Simulation summary

| formula | symmetry | system | method | remark | result |
|---|---|---|---|---|---|
| amorphous SiO2 with 4.1 OH per nm² | - | band of the bend of OH bonded to Si (the highest in wavenumber of 3 such; one mode per cell) at the reacting site before the step O-H* + Si(nPr)(OMe)3 → O-Si(nPr)(OMe)2* + MeOH, 1.5 nm² cell | DFT (PBEsol) | not checked against measurements; one small patch, and a learned potential made the glass | integrated IR absorption intensity per cell, polarised along the surface normal 10 km/mol |
| gas-phase ion-pair formation e⁻ + Ir(EtCp) → Ir⁻ + EtCp⁺ + e⁻ | - | - | CCSD(T)//ωB97X-D3(BJ) | not checked against measurements; some of this molecule's thresholds have a large triples correction; a ground state's spin is unsure | thermodynamic threshold energy at 0 K 9.45 eV |
| amorphous hydrogenated carbon (a-C:H) containing 36 at.% hydrogen (C96H54 model) | - | one CO molecule, passing through the 17-membered carbon ring at one cell's bottleneck, centered 1.63 Å from the nearest atom of the glass before gas insertion, closest approach O to H 2.03 Å | transition-state theory on r2SCAN+rVV10 | not checked against measurements; the glass is a bond-switching model; for the intact gas, which may also react with the glass; uncertain by an order of magnitude or more; a real film may be far more permeable | log₁₀[P/(mol m⁻¹ s⁻¹ Pa⁻¹)] (that cell, dilute gas, 25 °C) -45.4; log₁₀[P/(mol m⁻¹ s⁻¹ Pa⁻¹)] (that cell, dilute gas, 200 °C) -34.5; log₁₀[P/(mol m⁻¹ s⁻¹ Pa⁻¹)] (that cell, dilute gas, 400 °C) -28.9 |
| Ta_5 cluster adsorbed on a freestanding MoS2 monolayer with a top-side S vacancy concentration of 1/16 | - | most stable isomer not lying flat on the surface | r2SCAN+rVV10 | - | minimum Ta-Ta interatomic distance in the cluster 2.50 angstrom; minimum distance to surface S atoms 2.44 angstrom; q_B(cluster) 2.05 e; net spin magnetisation of the cluster by Hirshfeld partitioning 0.9 Bohr magnetons; cluster–substrate binding energy excluding the relaxation of the detached cluster (positive = bound) 8.15 eV |
| gaseous SiH3Ph | - | name: phenylsilane | ωB97M-V without VV10//ωB97X-D3(BJ) | not checked against measurements | static electronic polarizability (α_xx + α_yy + α_zz)/3 14.6 Å3 |
| amorphous InGaZnO4 with 6.9 OH per nm² | - | surface Zn atom (bonded to 4 O, and to O of the adsorbate; 2.5 Å below the adsorbate-free surface's top heavy atom) beside reacted CO (turned into CHO2 (with OH from the slab, on In and Zn)), coverage 0.86 per nm² | r2SCAN+rVV10 | one small patch, and a learned potential made the glass; the surface is metastable, as it has a lower form; other products may be lower | minimum Zn–O bond length 1.92 angstrom; Zn-O bond length (max) 2.09 angstrom; Zn–O bond length to the adsorbate 2.26 angstrom |
| silicon (100) surface, 2×1 dimer reconstruction, with one hydrogen atom on each dimer atom | - | reaction Hacac → acac* + H* (by O-H scission, opening one of the surface's Si-Si bonds; Hacac = acetylacetone (enol)), 1.18 nm² surface unit cell | r2SCAN+rVV10 | not checked against measurements | reaction energy with the products still adsorbed and the surface annealed, referenced to the separated reactants -0.55 eV |
| CH3C(CH)N adsorbate on CoSi2(111), Si-terminated | - | - | RPBE//rev-vdW-DF2 | the same calculation in rev-vdW-DF2 missed its lab check | formation energy referenced to gas-phase CH4, NH3 and H2 4.02 eV |
| TiO2 (rutile) | - | (111) film strained to 25% of the lattice mismatch with SnO2, space group C2/c, ideal rutile axes with a ≤ b | DFT (LDA) | not checked against measurements; its symmetry isn't settled; undoped rutile TiO2 comes out much too soft | ionic polarization calculated from formal charges 0.0 μC cm⁻² |
| H interstitial in an amorphous In-Zn mixed oxide (In:Zn = 1:1 by moles of metal) | - | - | DFT (r2SCAN) | a learned potential made the glass; the activation energy is too high, to judge by measurements | std. dev. over samples of the long-range hopping barrier from the deepest site, charge +1 0.15 eV |
| reaction Ru(CH3)Cp(CO)2* → Ru(CH3)(CO)2* + (Cp)* on Ru(0001) | - | - | rev-vdW-DF2 | it probably has a faster way to split; DFT didn't follow the whole path | Ru-C separation at the saddle point for the dissociating bond 2.17 angstrom; imaginary frequency of the transition state (magnitude, rigid slab) 60 cm^-1; net Bader charge on the adsorbate in the activated complex -0.79 e; E_ZPE(TS) − E_ZPE(IS) -0.08 eV |
| aqueous conversion of TaO(OH)3(H2O)2, C2F3O2⁻ and H⁺ into Ta(C2F3O2)(OH)4(H2O) plus H2O | - | ligand, in any protonation state: trifluoroacetate | PBE0-D3(BJ)/SMD//B3LYP-D4 with no outer waters and a literature proton hydration energy | not checked against measurements, and ωB97M-V/SMD's mean absolute error on binding constants is 8.1 log units | logarithm of the equilibrium constant (log_10 K) at 25 °C 7.3 |
| bare (110) face of RuAl | - | C atom (in C10H8Co; bonded to H, 2 C and Co; one of 8 alike) of reacted CoCp2 (split into C10H8Co (on Ru) and 2 × H (on Ru)), at a coverage of 1.00/nm² | RPBE ΔSCF on r2SCAN+rVV10 geometries | its lab check passed, but had no case like this; other products may be lower | C 1s core-level binding energy (CLBE, Fermi-level reference, aligned to one measured peak) 284.53 eV |
| gas-phase reaction AsMe2(iPr) → AsMe2 + iPr | - | - | a collision-limit estimate on PBE0-D3(BJ) | not checked against measurements | upper bound on log10(k∞/s⁻¹) at 200 °C -6.3; upper bound on log10(k∞/s⁻¹) at 300 °C -1.7; upper bound on log10(k∞/s⁻¹) at 400 °C 1.4 |
| ZnO (P63mc) with Nb on 2.78% of the Zn sites (1.2×10²¹ cm⁻³) | - | periodic array of neutral dopants, at the undoped r2SCAN lattice, site symmetry m, no spin-orbit coupling | LAK on r2SCAN geometries | not checked against measurements; another form is close in energy, and other methods may prefer it; one dopant per cell can't show mixed charge states | ratio of free-electron concentration to dopant concentration 1 |
| otherwise clean GaAs(001)-β2(2×4) | - | reaction C2H5* → H* + C2H4(g) (β-hydride elimination; the group's β H atom goes to a surface As atom that is bonded to its site) at a threefold atom at the trench's edge and the dimer atom that it bears (Ga-C2H5 and bare As), 2.55 nm² cell | transition-state theory on r2SCAN+rVV10 | not checked against measurements; the products lie above the transition state | base-10 logarithm of the barrier-crossing rate constant in s⁻¹ at 400 °C 3.0; base-10 logarithm of the barrier-crossing rate constant in s⁻¹ at 550 °C 4.8; base-10 logarithm of the barrier-crossing rate constant in s⁻¹ at 700 °C 6.1 |
| the product complex of the gas-phase ligand exchange SiH2I2 + Al(CH3)3 → SiHI2CH3 + AlH(CH3)2 | - | singlet | ωB97X-D3(BJ) | - | aluminum–hydrogen distance for the bond that the reaction forms 1.61 angstrom; Mayer bond order (MBO) of the Al–H bond created during the reaction 0.88 |
| wurtzite GaN | P63mc | O on N's site next to interstitial F, in its lowest form at each charge | DFT (r2SCAN) | not checked against measurements | V_rel (q = 0) 8.6 Å3; slope of the defect formation energy versus biaxial strain in the (001) plane (tensile positive) for charge state 0 -94 meV/%; strain derivative of the defect formation energy under uniaxial tension along [100], charge state 0 -32 meV/% |
| the gas-phase silylation BBr3 + SiH4 → BBr2SiH3 + HBr | - | - | transition-state theory with Eckart tunneling on CCSD(T)//ωB97X-D3(BJ) | not checked against measurements; its basis overbinds saddles with such heavy atoms, so the barrier is probably too low | common logarithm of the high-pressure limiting rate coefficient in cm³ molecule⁻¹ s⁻¹ at 100 °C -34.5; common logarithm of the high-pressure limiting rate coefficient in cm³ molecule⁻¹ s⁻¹ at 200 °C -29.9; common logarithm of the high-pressure limiting rate coefficient in cm³ molecule⁻¹ s⁻¹ at 300 °C -26.8; common logarithm of the high-pressure limiting rate coefficient in cm³ molecule⁻¹ s⁻¹ at 400 °C -24.6 |
| substitutional F on the O site in amorphous In-Zn-O (In:Zn = 2:1) | - | at an O site with original Zn–O bonds of 2.07 and 2.10 Å and In–O bonds of 2.17 and 2.32 Å, E_F at the CBM, referenced to ½F2 and ½O2 | DFT (r2SCAN) | a learned potential made the glass; not checked against measurements; one site in one model | E_form, charge state +1 -1.89 eV |
| SiHF adsorbed on Si-terminated ZrSi2(021) (axes c < a < b) | - | - | RPBE//rev-vdW-DF2 | the same calculation in rev-vdW-DF2 missed its lab check | formation energy referenced to gas-phase HF, SiH4 and H2 -1.44 eV |
| wurtzite AlN co-doped with Ca (8.33% of cation sites) and V (4.17% of cation sites) | - | zero external stress, single Al42Ca4V2N48 SQS cell, lowest-lying free (unconstrained) switching path found, 48-f.u. cell | r2SCAN+rVV10 | not checked against measurements | ferroelectric switching energy barrier 66.1 meV per formula unit |
| the reaction MoF6* + Al* → MoF5* + AlF* on Mo(110) | - | - | rev-vdW-DF2 | this method missed its lab check; an adsorbed state has a lower form, perhaps behind a barrier; the barrier may be too low, as DFT didn't follow the whole path | activation energy E_a (reference: reactants adsorbed separately) 0.25 eV |
| C2H4/C49-TiSi2(021) (Si-terminated, a < c < b) | - | - | r2SCAN+rVV10//rev-vdW-DF2 | the same calculation in rev-vdW-DF2 missed its lab check | adsorption energy, with more negative values meaning stronger binding -1.41 eV; formation energy ΔE_f with respect to gaseous CH4 and H2 1.21 eV |